{"compound": "Nb7B6C3", "space_group": "#65", "method": "DFT (r2SCAN)", "S11 at 0 K [1/TPa]": 2.02, "S22 at 0 K [1/TPa]": 1.94, "S33 at 0 K [1/TPa]": 2.32, "S12 at 0 K [1/TPa]": -0.30, "S13 at 0 K [1/TPa]": -0.59, "S23 at 0 K [1/TPa]": -0.50}
{"compound": "stannite Cu2CdGeSe4", "space_group": "I-42m", "method": "DFT (r2SCAN)", "combined compliance S11 + S12 (0 K) [1/TPa]": 14.3, "S13 at 0 K [1/TPa]": -9.52, "S33 at 0 K [1/TPa]": 25.5}
{"compound": "pseudobrookite-type Ti2MgO5", "method": "DFT (r2SCAN)", "S11 at 0 K [1/TPa]": 4.47, "S22 at 0 K [1/TPa]": 4.77, "S33 at 0 K [1/TPa]": 4.58, "S12 at 0 K [1/TPa]": -1.99, "S13 at 0 K [1/TPa]": -1.17, "S23 at 0 K [1/TPa]": -0.82}
{"compound": "PtMn3", "space_group": "#115", "method": "DFT (r2SCAN)", "combined compliance S11 + S12 (0 K) [1/TPa]": 4.86, "S13 at 0 K [1/TPa]": -2.20, "S33 at 0 K [1/TPa]": 7.40}
{"compound": "Cu4SiP8", "space_group": "#88", "method": "DFT (r2SCAN)", "combined compliance S11 + S12 (0 K) [1/TPa]": 7.01, "S13 at 0 K [1/TPa]": -2.69, "S33 at 0 K [1/TPa]": 7.49}
{"compound": "CuTi5Sb2", "space_group": "#140", "method": "DFT (r2SCAN)", "combined compliance S11 + S12 (0 K) [1/TPa]": 3.96, "S13 at 0 K [1/TPa]": -1.44, "S33 at 0 K [1/TPa]": 6.31}
{"compound": "famatinite Cu3SbS4", "method": "DFT (r2SCAN)", "combined compliance S11 + S12 (0 K) [1/TPa]": 12.3, "S13 at 0 K [1/TPa]": -7.80, "S33 at 0 K [1/TPa]": 20.1}
{"compound": "rutile MoO2", "space_group": "#136", "method": "r2SCAN+U", "combined compliance S11 + S12 (0 K) [1/TPa]": 2.66, "S13 at 0 K [1/TPa]": -0.99, "S33 at 0 K [1/TPa]": 2.86}